| crystal | space group | case | method | remark | E_vac − E_F [eV] |
|---|---|---|---|---|---|
| IrPt2S6 | C2/m | sheet, 1 layer | LDA | - | 6.19 |
| (100)-oriented Sc4SiTe3 surface | I4/mmm, tetragonal | 8.5 Å film | HSE | - | 3.25 |
| (110)-oriented V5Cr3 surface | P4/mmm, tetragonal | 8.2 Å film | r2SCAN+rVV10 | - | 4.93 |
| Ca2LaZn2Ga2 | R-3m | (11-20) surface, 11.1 Å film | GGA-PBEsol | doubtful: the cells may differ in a second way, such as a distortion that only some of them made, so their differences needn't come from the stated change | 3.44 |